First-principles data

At the r2SCAN+U level, LiMn(SO4)(OH) (P21/c) (remark: without LO-TO splitting) shows a highest-frequency Γ mode without LO–TO splitting of 3589 cm-1.

At the DFT (r2SCAN) level, In2BiSbO8 (Cmmm) shows an average LO phonon energy of 58 meV.

According to DFT (r2SCAN), VCrMn2Se6 (R3) (600 K) (remark: metallic, and in good metals electrons carry most of the heat; the lattice part leaves out scattering by electrons, so may be too high) has a lattice thermal conductivity of 2.4 W/(m K), a lattice thermal conductivity κ_pure of isotopically pure material of 2.4 W/(m K), a lattice thermal conductivity of a polycrystal with 100 nm grains of 1.9 W/(m K), a phononic thermal diffusivity of 1.2 mm²/s, a C_V of 1.99 MJ/(m³ K) and a heat-capacity-weighted anharmonic phonon linewidth as a percentage of frequency of 2.9.

According to HSE06 + SOC, hole carriers in rock-salt YAs has a Seebeck coefficient at 900 K and a carrier concentration of 1e+18 cm⁻³ of -26 uV/K, a Seebeck coefficient at 900 K and a carrier concentration of 1e+19 cm⁻³ of -25 uV/K, a Seebeck coefficient at 900 K and a carrier concentration of 1e+20 cm⁻³ of -18 uV/K and a Seebeck coefficient at 900 K and a carrier concentration of 1e+21 cm⁻³ of 45 uV/K.